Compound	Symmetry	Case	Functional	net spin moment [μ_B/atom]
Mn2CoPdNi12	I4/mmm	-	DFT (PBEsol)	1.0
NiVO3	Cmcm	-	r2SCAN meta-GGA	0.6
MnFePd2	I-4m2	cell parameters taken from MnFeNi2	DFT (PBE)	1.7
briartite (Cu2FeGeS4)	-	-	r2SCAN meta-GGA	0.5
AgTiS2	R3m	on the lattice of AgZrS2	DFT (PBE)	0.2
Sr2GdSbO6	Fm-3m	-	PBE+U	0.7
Co3Fe	C2/m	-	DFT (PBE)	1.9
Na2CuVF6	P2_1/c	-	r2SCAN meta-GGA	0.2